Calculated properties

formula, symmetry, case, theory, lowest optical-branch frequency at the BZ center (negative for an imaginary mode) [1/cm]
ordered Si0.5Ge0.25Sn0.25, "P-4m2, tetragonal", -2% uniaxial strain along [001], GFN1-xTB (tight binding), 37.08
Ti3AlC, Pm-3m, -, MACE-MPA-0 (machine-learned potential), 180.2